transition-state theory on optB88-vdW//r2SCAN+rVV10 gives the reaction O-H* + BuCHCH2 → O-(BuCHCH2·H)* (BuCHCH2 = 1-hexene) on amorphous Al₂O₃ with 7.2 OH/nm² (1.11 nm² cell, gas at 10 Pa) (remark: r2SCAN+rVV10 missed its lab check on sticking probabilities; one patch of a glass that a learned potential made; the product can fall back, so it assumes a further step that takes 1 s; the slab has a lower form) a log10(net TOF / s⁻¹) at 150 °C, without competing reactions of -8.8, a log10(net TOF / s⁻¹) at 250 °C, without competing reactions of -7.5, a log10(net TOF / s⁻¹) at 350 °C, without competing reactions of -7.8 and a log10(net TOF / s⁻¹) at 450 °C, without competing reactions of -8.8. transition-state theory on optB88-vdW//r2SCAN+rVV10 predicts that the reaction Ru(tmm)(CO)3 → Ru(tmm)(CO)2* + CO (Ru(tmm)(CO)3 = tricarbonyl(trimethylenemethane)ruthenium) at a full inhibitor layer of tris(dimethylamino)(methyl)silane (bound by SiMe(NMe2)3 + H* → SiC5H15N2* + C2H7N; 1.4 per nm²) on amorphous SiO2 with 4.1 OH per nm² (1.45 nm² cell, gas at 10 Pa) (remark: not checked against measurements; one patch of a glass that a learned potential made; the slab has a lower form; with estimated vibrations) has a log10(net TOF / s⁻¹) at 150 °C, without competing reactions of -13.8, a log10(net TOF / s⁻¹) at 250 °C, without competing reactions of -11.5 and a log10(net TOF / s⁻¹) at 350 °C, without competing reactions of -9.9. transition-state theory on rev-vdW-DF2//r2SCAN+rVV10 predicts that the reaction Ru(tmm)(CO)3 → Ru(tmm)(CO)2* + CO (Ru(tmm)(CO)3 = tricarbonyl(trimethylenemethane)ruthenium) at a full inhibitor layer of trichloro(propyl)silane (bound by Si(nPr)Cl3 + H* → SiC3H7Cl2* + HCl; 2.6 per nm²) on a-Si₃N₄ with 4.3 NH₂/nm² and 4.3 NH/nm² (1.16 nm² cell, gas at 10 Pa) (remark: not checked against measurements; a higher saddle may lie on the way; from a constrained structure, not a true saddle; its edge-sharing tetrahedra may be unusually reactive; one patch of a glass that a learned potential made; the slab has a lower form; with estimated vibrations) has a log10(net TOF / s⁻¹) at 150 °C, without competing reactions of -24.9, a log10(net TOF / s⁻¹) at 250 °C, without competing reactions of -20.2 and a log10(net TOF / s⁻¹) at 350 °C, without competing reactions of -17.0. transition-state theory on rev-vdW-DF2//r2SCAN+rVV10 predicts that the reaction Mo(NtBu)2(NMe2)2 → Mo(NtBu)(NMe2)2* + NtBu* (Mo(NtBu)2(NMe2)2 = bis(tert-butylimido)bis(dimethylamido)molybdenum) at a full inhibitor layer of acetylacetone (enol) (bound by Hacac → C5H7O2* + ½ H2; 3.3 per nm²) on bare Mo(110) (1.54 nm² cell, gas at 10 Pa) (remark: not checked against measurements; from a constrained structure, not a true saddle; its electronic state is in doubt; the final products' energy is unknown; the inhibitors move aside, over an unknown barrier; with estimated vibrations) has a log10(net TOF / s⁻¹) at 150 °C, without competing reactions of -79.6, a log10(net TOF / s⁻¹) at 250 °C, without competing reactions of -65.6 and a log10(net TOF / s⁻¹) at 350 °C, without competing reactions of -56.1. transition-state theory on optB88-vdW//r2SCAN+rVV10 predicts that the reaction Hf(NEtMe)4 → C12H31HfN4* + H* (by C-H scission; Hf(NEtMe)4 = tetrakis(ethylmethylamido)hafnium) on clean (0001) surface of ruthenium (1.01 nm² cell, gas at 10 Pa) (remark: r2SCAN+rVV10 missed its lab check on sticking probabilities; crowded by its periodic images) has a log10(net TOF / s⁻¹) at 150 °C, without competing reactions of 4.1, a log10(net TOF / s⁻¹) at 250 °C, without competing reactions of 4.1, a log10(net TOF / s⁻¹) at 350 °C, without competing reactions of 4.0 and a log10(net TOF / s⁻¹) at 450 °C, without competing reactions of 4.0. transition-state theory on HSE06-D3(BJ)//r2SCAN+rVV10 predicts that the reaction O-H* + Hf(NMe2)4 → O-Hf(NMe2)3* + HNMe2 (Hf(NMe2)4 = tetrakis(dimethylamido)hafnium) at a full inhibitor layer of trimethoxy(propyl)silane (bound by Si(nPr)(OMe)3 + H* → SiC5H13O2* + CH4O; 2.3 per nm²) on hydroxylated monoclinic ZrO₂(1̄11) with 4.5 bridging OH nm⁻² (1.33 nm² cell, gas at 10 Pa) (remark: not checked against measurements; from a constrained structure, not a true saddle; the final products' energy is unknown; with estimated vibrations) has a log10(net TOF / s⁻¹) at 150 °C, without competing reactions of -46.0, a log10(net TOF / s⁻¹) at 250 °C, without competing reactions of -38.8 and a log10(net TOF / s⁻¹) at 350 °C, without competing reactions of -33.9. transition-state theory on ωB97M-V//r2SCAN+rVV10 predicts that the reaction Hf(NMe2)4 → HfC8H24N4(H)* (in which the surface's O-H bond parts, with what it took from the surface in brackets; Hf(NMe2)4 = tetrakis(dimethylamido)hafnium) at a full inhibitor layer of pivalic acid (bound by tBuCOOH + OH* → C5H9O2* + H2O; 3.3 per nm²) on amorphous HfO₂ with 6.7 OH/nm² (1.19 nm² cell, gas at 10 Pa) (remark: not checked against measurements; a product has no bond to the surface, and might desorb; an unconfirmed saddle; one patch of a glass that a learned potential made; the product can fall back, so it assumes a further step that takes 1 s; with estimated vibrations) has a log10(net TOF / s⁻¹) at 150 °C, without competing reactions of -26.9, a log10(net TOF / s⁻¹) at 250 °C, without competing reactions of -25.8 and a log10(net TOF / s⁻¹) at 350 °C, without competing reactions of -25.0. transition-state theory on rev-vdW-DF2//r2SCAN+rVV10 gives the reaction RuO4 → RuO3* + O* at a full inhibitor layer of pyrrole (bound by pyrrole → C4H4N* + ½ H2; 4.0 per nm²), less one molecule per cell, on bare Cu(111) (1.48 nm² cell, gas at 10 Pa) (remark: not checked against measurements; a structure isn't fully relaxed; the product can fall back, so it assumes a further step that takes 1 s; with estimated vibrations) a log10(net TOF / s⁻¹) at 150 °C, without competing reactions of -7.3, a log10(net TOF / s⁻¹) at 250 °C, without competing reactions of -5.8 and a log10(net TOF / s⁻¹) at 350 °C, without competing reactions of -4.7. transition-state theory on rev-vdW-DF2//r2SCAN+rVV10 gives the reaction HfCl4 → HfCl3* + Cl* at a full inhibitor layer of 1,2-ethanedithiol (bound by ethanedithiol → C2H4* + 2 S* + H2; 2.0 per nm²), less one molecule per cell, on clean (110) surface of tungsten (1.48 nm² cell, gas at 10 Pa) (remark: not checked against measurements; from a constrained structure, not a true saddle; the inhibitors move aside, over an unknown barrier; the product can fall back, so it assumes a further step that takes 1 s; with estimated vibrations) a log10(net TOF / s⁻¹) at 150 °C, without competing reactions of -2.2, a log10(net TOF / s⁻¹) at 250 °C, without competing reactions of -1.7 and a log10(net TOF / s⁻¹) at 350 °C, without competing reactions of -1.4. transition-state theory on optB88-vdW//r2SCAN+rVV10 gives the reaction RuCp2 → C10H9Ru* + H* (by C-H scission, on the surface's metal atoms; RuCp2 = bis(cyclopentadienyl)ruthenium) at a full inhibitor layer of bis(dimethylamino)dimethylsilane (bound by SiMe2(NMe2)2 → SiC4H12N* + C2H6N*; 1.1 per nm²), less one molecule per cell, on bare TiN(100) (1.78 nm² cell, gas at 10 Pa) (remark: not checked against measurements; an unconfirmed saddle; assumes that the H is carried off; other bonds change too; with estimated vibrations) a log10(net TOF / s⁻¹) at 150 °C, without competing reactions of -0.4, a log10(net TOF / s⁻¹) at 250 °C, without competing reactions of -0.3 and a log10(net TOF / s⁻¹) at 350 °C, without competing reactions of -0.1. transition-state theory on r2SCAN+rVV10 gives the reaction HfCp2Cl2 → Hf(C5H5)Cl2* + C5H5* (HfCp2Cl2 = dichlorobis(cyclopentadienyl)hafnium) on clean (111) surface of platinum (1.07 nm² cell, gas at 10 Pa) (remark: this method missed its lab check on sticking probabilities; a lower, reacted state exists; its electronic state is in doubt; the saddle covers only part of the step; the saddle may be that of another motion; with estimated vibrations) a log10(net TOF / s⁻¹) at 150 °C, without competing reactions of 4.1, a log10(net TOF / s⁻¹) at 250 °C, without competing reactions of 4.1, a log10(net TOF / s⁻¹) at 350 °C, without competing reactions of 4.0 and a log10(net TOF / s⁻¹) at 450 °C, without competing reactions of 4.0. transition-state theory on r2SCAN+rVV10 gives the reaction [C2H3O2]* + Hf(NMe2)4 → NMe2* + [C2H3O2]Hf(NMe2)3* (Hf(NMe2)4 = tetrakis(dimethylamido)hafnium) at a full inhibitor layer of acetic acid (bound by AcOH + OH* → C2H3O2* + H2O; 4.1 per nm²), less one molecule per cell, on amorphous TiO2 with 4.1 OH per nm² (1.46 nm² cell, gas at 10 Pa) (remark: not checked against measurements; one patch of a glass that a learned potential made; other bonds change too; the product can fall back, so it assumes a further step that takes 1 s; with estimated vibrations) a log10(net TOF / s⁻¹) at 150 °C, without competing reactions of -2.5, a log10(net TOF / s⁻¹) at 250 °C, without competing reactions of -5.7 and a log10(net TOF / s⁻¹) at 350 °C, without competing reactions of -7.8.